DD-PBE0 on HSE06 geometries predicts that Sb_Si–Se_Si in diamond cubic silicon (charge 0, spin 1/2, about C3v symmetry, nucleus: Si with 4 Si at 2.36 Å, 3.67 Å from the atom with the most spin, mean of 6 alike) (remark: probably depends on the cell's size; the isotropic part lacks core polarization) has an isotropic hyperfine constant a(²⁹Si) of -13.0 MHz and a silicon-29 dipolar hyperfine coupling constant (A∥ − A_iso)/2 of -0.61 MHz. r2SCAN on HSE06 geometries predicts that Ga_Si–Ti_Si in 4H-silicon carbide (4H polytype, charge 0, spin 1/2, on the hexagonal site of Si and the quasi-cubic site of Si, about Cs symmetry, nucleus: Si with 4 C at 1.88 to 1.90 Å, 1.88 Å from the atom with the most spin, mean of 2 alike) (remark: probably depends on the cell's size; rough, as it's sensitive to the k-mesh; the isotropic part lacks core polarization) has an isotropic hyperfine constant a(²⁹Si) of 14.0 MHz and a silicon-29 dipolar hyperfine coupling constant (A∥ − A_iso)/2 of -2.16 MHz.